* the gas-phase dissociation RuCpEt⁺ → RuCp + C2H5⁺: ωB97M-V//ωB97X-D3(BJ) (remark: not checked against measurements) D(0 K) 4.52 eV
* tetragonal SrTiO3 [I4/mcm], vacancy of Sr next to interstitial H, charge 0, spin 1/2, about C1 symmetry, nucleus: Sr with 12 O at 2.56 to 2.93 Å, 2.93 Å from the atom with the most spin: DD-PBE0 on HSE06 geometries (remark: this charge is never the stable one; some of the distortion may be the host's own; the isotropic part lacks core polarization) isotropic hyperfine interaction constant A_iso for ⁸⁷Sr 3.75 MHz, dipolar hyperfine coupling constant T of ⁸⁷Sr (A∥ = a_iso + 2T) -0.15 MHz
* AlMe3 adsorbed on fluorinated wurtzite ZnO(10-10), with 11.9 F per nm², coverage 0.75 × 10¹⁴ cm⁻², molecular state: RPBE-D3//r2SCAN+rVV10 (remark: not checked against measurements; the surface is metastable, as it has a lower form; a bond of the surface opens) E_ad with ½ E(Al2Me6) as the gas-phase reference -1.04 eV
* a-InGaZnO (In:Ga:Zn = 1:2:1), O atom (bonded to 2 In and 1 Ga; 3.23 Å from the defect) at an O vacancy (charge 0; the missing O was bonded to 1 In and 2 Ga; nearest metals Ga at 1.4 Å, In at 1.7 Å, Ga at 2.9 Å, Zn at 3.3 Å and Ga at 3.4 Å): LAK on r2SCAN geometries (remark: such values missed their lab check; a learned potential made the glass) ¹⁷O quadrupolar coupling constant C_Q 5.33 MHz
* pseudomorphic Al₀.₂₅Ga₀.₇₅N/GaN(0001), N atom (bonded to 1 Al at 1.91 Å and 3 Ga at 1.95 to 1.96 Å; 3.9 Å from the defect's centre; 3.5 Å into the Al0.25Ga0.75N from the interface at the Ga face (0001) of GaN) at interstitial H (charge -1; 2.3 Å into the Al0.25Ga0.75N from the interface at the Ga face (0001) of GaN) in a stack: HSE06 (remark: one small model of the interface; the alloy is an ordered stand-in) IAO-derived net atomic charge q(N) in the ground state -0.91 e
* loss of one H atom from adsorbed CH₃N(CH₂)CCH₂ to the surface, forming CH₂CN(CH₂)CH₂* and H*, on Si-terminated NiSi₂(111): rev-vdW-DF2 (remark: the barrier may be too low, as DFT didn't follow the whole path) d_TS(C-H), breaking bond 1.77 Å, magnitude of the TS imaginary frequency with the slab atoms held fixed 565 cm^-1, q_ads(TS), net Bader charge -2.11 e, ΔE_ZPE‡ for the forward reaction -0.13 eV
* amorphous ternary oxide containing indium and gallium in a mole ratio of 3 to 1, O atom (neighbours Ga at 1.81 Å (which has 3 O), In at 2.11 Å (5 O), In at 2.15 Å (6 O); 2.98 Å from the defect) at an O vacancy (charge +1; the missing O was bonded to 2 In and 2 Ga; nearest metals Ga at 1.8 Å, Ga at 2.2 Å, In at 2.5 Å, In at 2.6 Å and In at 3.6 Å): HSE06 on r2SCAN geometries (remark: not checked against measurements; a learned potential made the glass; it may ionize in a larger cell; this form is never the stable one in HSE06) A_iso(¹⁷O) -63.5 MHz, ¹⁷O hyperfine principal value (smallest in magnitude) -54.7 MHz, ¹⁷O hyperfine coupling A_yy (intermediate-magnitude principal value) -55.2 MHz, largest-magnitude principal value of the ¹⁷O hyperfine tensor -80.5 MHz
* Tc–Sn pair (neutral atoms, isolated), state: lowest found, energy reference: free atoms: scalar-relativistic Hartree-Fock (remark: not checked against measurements) interatomic potential energy U(r) at r = 1.4 Å 51.91 eV, interatomic potential energy U(r) at r = 1.5 Å 35.00 eV, interatomic potential energy U(r) at r = 1.6 Å 23.64 eV, interatomic potential energy U(r) at r = 1.8 Å 10.68 eV, interatomic potential energy U(r) at r = 2 Å 4.345 eV, interatomic potential energy U(r) at r = 2.2 Å 1.190 eV
* IGZO (InGaZnO₄) [P2/m], complex formed by interstitial F and interstitial H, Ga and Zn ordered in rows, charge +1, spin 1/2, about C1 symmetry, nucleus: Zn with 4 O at 1.96 to 2.02 Å, 2.02 Å from the atom with the most spin: HSE06 (remark: a lower, rearranged state exists; the isotropic part lacks core polarization) isotropic hyperfine coupling constant of ⁶⁷Zn -12.2 MHz, b(⁶⁷Zn) (hyperfine convention A∥ = a + 2b) -0.96 MHz
* one C atom replacing Si in the vicinity of the SiO₂/4H-SiC(11̄00) interface, 2.8 Å into the 4H-SiC from interface 1, at a site bonded to 4 C, Fermi level at the VBM of 4H-SiC, against graphite and Si: HISS (remark: one site in one model; not checked against measurements) defect formation energy E_f for q = 0 4.51 eV, defect formation energy E_f for q = -1 8.34 eV
* CoF/Co(0001): optB88-vdW//rev-vdW-DF2 (remark: the same calculation in rev-vdW-DF2 missed its lab check) formation energy referenced to solid Co and gas-phase HF and H₂ 0.07 eV
* amorphous ternary oxide containing indium and gallium in a mole ratio of 2 to 1, O atom (bonded to 3 In; 3.29 Å from the defect) at interstitial H (charge -1; as H on metal; nearest metals Ga at 1.5 Å, Ga at 2.6 Å, Ga at 2.9 Å, In at 2.9 Å and In at 3.3 Å): LAK on r2SCAN geometries (remark: such values missed their lab check; a learned potential made the glass; usually not the lowest form at this charge; includes a lasting rearrangement of the glass) ¹⁷O quadrupolar coupling constant C_Q 3.46 MHz
* reaction Al(iPr-amd)(C2H5)2* → Al(iPr-amd)(C2H5)* + C2H5* on Al/Ni-terminated NiAl(110), iPr-amd: N,N'-diisopropylacetamidinate: harmonic transition-state theory on rev-vdW-DF2 (remark: this method missed its lab check on barriers) decadic logarithm of the forward rate coefficient in s⁻¹ at 200 °C 2.6, decadic logarithm of the forward rate coefficient in s⁻¹ at 300 °C 4.1, decadic logarithm of the forward rate coefficient in s⁻¹ at 400 °C 5.1, log10 of the reverse rate constant in s⁻¹ at 300 °C, per site at unit coverages 2.2, common logarithm of the reaction probability per molecule striking the surface from the gas at 300 °C -6.8
* the reaction SiFI* → SiI* + F* on Ni/Si-terminated NiSi(010) (axes b < a < c): optB88-vdW//rev-vdW-DF2 (remark: the same calculation in rev-vdW-DF2 missed its lab check; a much lower path may exist) energy barrier for the surface reaction from the adsorbed initial state 1.14 eV
* adsorbed layer of (CH₃)₃CN on Si-terminated Mo₅Si₃(110), lateral cell area: 1.01 nm²: rev-vdW-DF2 (remark: not checked against measurements; the surface itself rearranges; at best metastable in rev-vdW-DF2; a forced packing, past saturation) adlayer formation energy per adsorbate at 6.0 nm⁻², from CH₄(g), NH₃(g) and H₂(g) 4.13 eV
* Cd–Hf pair (neutral atoms, isolated), collision: head-on, energy: CM frame, electronic state: lowest found: scalar-relativistic ωB97M-V (remark: not checked against measurements; lacks spin-orbit coupling, which matters here) distance of closest approach at 1 eV 2.366 Å, distance of closest approach at 3 eV 2.130 Å, distance of closest approach at 10 eV 1.820 Å, distance of closest approach at 30 eV 1.516 Å, distance of closest approach at 100 eV 1.213 Å